Task: estimate the PBEsol result for Al3GaInY2As7 (Cm, #8).
Answer: hole conductivity effective mass (directional harmonic mean) 0.826 mₑ

Q: What does optB88-vdW give for Zn2HgSe2Te (Cm)?
A: The hole conductivity effective mass (directional harmonic mean) is 0.088 mₑ.

Task: estimate the r²SCAN result for hexagonal strontium nickelate (P63/mmc, #194) (at 3 gigapascals) (remark: doubtful).
Answer: hole conductivity effective mass (directional harmonic mean) 3.642 mₑ

Q: What does r²SCAN give for Sr4As2ClBr (P1, #1)?
A: The hole conductivity effective mass (directional harmonic mean) is 0.709 mₑ and the relative energy vs. P2/m ordering is -0.498 meV per atom.

Q: What does PBEsol give for BaLaAlS4 (P21/m)?
A: The hole conductivity effective mass (directional harmonic mean) is 0.586 mₑ.

Q: What does PBEsol give for Y2ZnSiN4 (I-42m, #121)?
A: The hole conductivity effective mass (directional harmonic mean) is 1.346 mₑ.

Q: What does PBEsol+D3 give for MgCaRb2Sb2 (P-4m2, #115) (-1% [001] uniaxial strain) (remark: doubtful)?
A: The hole conductivity effective mass (directional harmonic mean) is 0.843 mₑ.

Task: estimate the GLLB-SC result for cubic perovskite BZO (under biaxial strain of -2% in the (110) plane).
Answer: hole conductivity effective mass (directional harmonic mean) 1.365 mₑ